| formula | system | theory | remark | result |
|---|---|---|---|---|
| amorphous Ga2O3 | Ga atom (bonded to 5 O; 2.50 Å from the defect) at interstitial H (charge +1; as a hydroxyl; nearest metals Ga at 2.5 Å, Ga at 2.6 Å, Ga at 2.6 Å, Ga at 3.2 Å and Ga at 3.3 Å) | HSE06 on r2SCAN geometries | such values missed their lab check; a learned potential made the glass; the sign means little, as η is near 1 | ⁷¹Ga NMR quadrupolar coupling parameter C_Q -10.6 MHz |
| InGaZnO₄ in the amorphous phase | Ga atom (bonded to 4 O; 3.36 Å from the defect) at interstitial H (charge -1; as H on metal; nearest metals Zn at 1.7 Å, In at 1.9 Å, Zn at 2.6 Å, Zn at 3.4 Å and Ga at 3.4 Å) | HSE06 on r2SCAN geometries | such values missed their lab check; a learned potential made the glass; usually not the lowest form at this charge | ⁷¹Ga NMR quadrupolar coupling parameter C_Q 23.6 MHz |
| amorphous phase of In-Ga-Zn-O with 2:1:1 cation stoichiometry | Ga atom (bonded to 4 O; 3.61 Å from the defect) at interstitial H (charge -1; as H on metal; nearest metals In at 1.8 Å, In at 1.9 Å, Ga at 2.8 Å, In at 3.4 Å and Ga at 3.5 Å) | HSE06 on r2SCAN geometries | such values missed their lab check; a learned potential made the glass; usually not the lowest form at this charge | ⁷¹Ga NMR quadrupolar coupling parameter C_Q 22.2 MHz |
| non-crystalline Ga-Zn oxide of metal composition Ga:Zn = 5:1 | Ga atom (bonded to 4 O; 3.22 Å from the defect) at interstitial H (charge -1; as H on metal; nearest metals Ga at 1.6 Å, Ga at 2.4 Å, Ga at 2.9 Å, Ga at 3.0 Å and Zn at 3.1 Å) | r2SCAN | such values missed their lab check; a learned potential made the glass; usually not the lowest form at this charge; the sign means little, as η is near 1 | ⁷¹Ga NMR quadrupolar coupling parameter C_Q 15.4 MHz; EFG asymmetry parameter η 0.95 |
| amorphous phase of In-Ga-Zn-O with 3:1:2 cation stoichiometry | Ga atom (bonded to 4 O; 2.78 Å from the defect) at an O vacancy holding two H (charge 0; as two H on metals; the missing O was bonded to 1 In, 1 Ga and 2 Zn; nearest metals Zn at 1.9 Å, Ga at 1.9 Å, Zn at 2.2 Å, In at 2.8 Å and Ga at 3.4 Å) | HSE06 on r2SCAN geometries | such values missed their lab check; a learned potential made the glass | ⁷¹Ga NMR quadrupolar coupling parameter C_Q 21.5 MHz |
| amorphous phase of In-Ga-Zn-O with 4:2:3 cation stoichiometry | Ga atom (bonded to 4 O at 1.81 to 1.86 Å), pristine structure from quench run 2 | LAK on r2SCAN geometries | such values missed their lab check; a learned potential made the glass | ⁷¹Ga NMR quadrupolar coupling parameter C_Q -14.0 MHz |
| non-crystalline Ga-Zn oxide of metal composition Ga:Zn = 1:1 | Ga atom (bonded to 4 O; 3.00 Å from the defect) at interstitial H (charge -1; as H on metal; nearest metals Zn at 1.6 Å, Zn at 1.9 Å, Ga at 2.2 Å, Ga at 3.0 Å and Ga at 3.1 Å) | LAK on r2SCAN geometries | such values missed their lab check; a learned potential made the glass; usually not the lowest form at this charge; the sign means little, as η is near 1 | ⁷¹Ga NMR quadrupolar coupling parameter C_Q 12.9 MHz |
| amorphous In-Ga-Zn oxide (In:Ga:Zn = 2:1:2) | Ga atom (bonded to 5 O at 1.82 to 2.25 Å), defect-free, quenched sample 2 | LAK on r2SCAN geometries | such values missed their lab check; a learned potential made the glass | ⁷¹Ga NMR quadrupolar coupling parameter C_Q -16.5 MHz |